At the TM level, Zr3Ru2Sn3 (space group P-62m) shows a density of states within about 0.4 eV of the Fermi level of 0.463 states/eV per atom.
At the hybrid DFT (HSE06) level, MnSiGe (space group Fmm2) shows a calculated band gap of 0.00 eV.
At the DFT (r2SCAN) level, the (100) surface of Fe4CoPt3 (space group I4/mmm) (7.5 Å film) shows a density of states within about 0.2 eV of the Fermi level of 0.697 states/eV per atom, a spin polarisation near the Fermi level of -58.00 % and a largest spin moment on one atom of 3.393 μB.
At the hybrid DFT (HSE06) level, the (010) surface of Ag2CdSiS3Se (space group Cm) (t_film = 3.9 Å) shows a mean distance to the nearest neighbour of 2.301 Å, a distance between the film's outermost nuclei of 3.464 Å and a shortest distance between two atoms of 2.156 Å.
According to DFT (r2SCAN), SrBiVO5 (space group P-1) (remark: doubtful) has a mean electron mass of 2.47 electron masses.
According to DFT (r2SCAN), the (100) surface of Sr2Zn3As2O2 (space group I4/mmm) (8.1 Å film) has a surface energy of 0.95 J/m².
At the r²SCAN+D3(BJ)-ATM level, Sn-site Sc in kesterite Cu2ZnSnSe4 (space group I-4) (1/5 substitution) shows a substitution energy of -2.76 eV.
According to TPSS, Re substituting for Ta in wolframite InTaO4 (space group P2/c) (1 in 4) (remark: doubtful: it includes the strain energy of another functional's geometry) has a substitution energy of 5.93 eV.
At the r²SCAN+SOC level, Mo-site W (14-fold site) in Mo4Cr3 (space group Cmmm) (1/16 substitution) shows a density of states within about 0.4 eV of the Fermi level of 0.883 states/eV per atom.
According to DFT (PBEsol), Au substituting for Cu (5-fold site) in Sr2MnCu3As4 (space group P-4m2) (6.67% Au) (remark: not the ground state; doubtful) has a density of states within about 0.4 eV of the Fermi level of 0.388 states/eV per atom.
According to hybrid DFT (HSE06), MgZn4S4Te (space group R3m) has an energy of formation of -0.97 eV per atom.
At the PBEsol+DMFT level, a neutral Cu vacancy in Ni7Cu2 (space group P-31m) (27-atom cell) shows a largest lasting moment of a d shell in the paramagnet of 0.435 μB and a largest instantaneous moment of a d shell of 1.041 μB.